| Formula | Symmetry | Case | Method | Theoretical energy band gap [eV] |
|---|---|---|---|---|
| (001)-oriented CrRh2Te4 surface | C2/m, no. 12 | film thickness 11.8 Å | PBEsol+DMFT | 0.00 |